1. Cs2UO2Cl4 (space group C2/m), +4.5% biaxial strain in the (010) plane: r2SCAN meta-GGA perpendicular strain ε⊥ along the (010) normal -2.995 %
2. Ba3SrCu4O8 (space group Cm), +3% biaxial strain in the (010) plane: r2SCAN meta-GGA perpendicular strain ε⊥ along the (010) normal -1.837 %
3. SrAg2GeS2Se2 (space group P1), -3% biaxial strain in the (010) plane: r2SCAN meta-GGA perpendicular strain ε⊥ along the (010) normal 5.023 %
4. AgCu2O4 (space group Imma), -1.5% biaxial strain in the (010) plane: r2SCAN meta-GGA perpendicular strain ε⊥ along the (010) normal 0.876 %